Calculated properties

Compound & Symmetry & Case & Functional & Remark & Conduction band minimum below the vacuum level [eV] & experiment \\
\hline
orthorhombic tridymite (SiO2) & C2221 & (110) surface, 13.1 Å film & DFT-PBEsol & - & 4.85 & SiO2 (phase not stated): electron affinity 0.9 eV \\
M'-YTaO4 & P2/c & (010) surface, 16.3 Å film & DFT-PBEsol & - & 3.52 & - \\
chromium(III) oxide chloride & Pmmn, no. 59 & 2D sheet, 1-layer-thick film & rev-vdW-DF2 & - & 5.15 & - \\
wurtzite magnesium selenide & - & (10$\bar{1}$0) facet, film thickness 18.3 Å & HSE06@PBE & - & 3.33 & - \\
GeSi$_3$ & P3m1, no. 156 & (11$\bar{2}$0) facet, H-terminated 7.7 Å slab & DFT (LDA) & - & 3.30 & - \\
indium gallium aluminum phosphide (InGaAlP$_3$) & P3m1, no. 156 & (11$\bar{2}$0) facet, film thickness 6.0 Å & RPBE+D3 & - & 4.72 & - \\
indium aluminum nitride (In$_2$AlN$_3$) & Cmc2$_1$, no. 36 & (100) facet, film thickness 10.3 Å & HSE06@PBE & - & 4.21 & - \\
In$_2$TeSe & P6$_3$mc, no. 186 & 2D sheet, 2-layer-thick film & DFT-HSE06 & doubtful & 4.00 & - \\